[GGA-PBEsol] NiAs-type BaO (space group P63/mmc), -1% biaxial strain in the (10-10) plane (remark: doubtful): conduction-band effective mass = 0.52 m_0; vs expt.: unstrained BaO (phase not stated): electron mass 0.59 m_e (600 K, Hall mobility)
[DD-r2SCANH] CO2-III (space group Cmce), +1.2% uniaxial strain along [100]: computed band gap E_g = 11.90 eV
[HSE] Ag₂Cd₂Pt (space group Cm): density of states within about 0.2 eV of the Fermi energy = 0.276 states/eV per atom
[MACE-MPA-0 (machine-learned potential)] AuNi₂La₂ (space group Cmmm), -2.4% biaxial strain in the (001) plane, other dimensions held: strain-induced change in total energy = 12.62 meV per atom, mean in-plane normal stress in the tension-positive convention = -4.091 GPa
[HSE] Na₃AsS₄ (sodium thioarsenate) (space group I-42m), on the lattice of Ag3AsS4: computed band gap E_g = 3.65 eV
[GGA-PBEsol] FeAcO₆I (space group P312): magnetic moment = 0.00 μB per atom
[r²SCAN] SnHgCu₂Se₂S₂ (space group Fmm2), +1.6% biaxial strain in the (001) plane, other dimensions held: strain-induced change in total energy = 4.560 meV per atom, mean in-plane normal stress in the tension-positive convention = 2.089 GPa
[TM] PdTa₃Si₃ (space group C2/m) (remark: doubtful: the average over energy may be far from the value at the Fermi level itself, and can even change the other way): density of states within about 0.4 eV of the Fermi energy = 0.406 states/eV per atom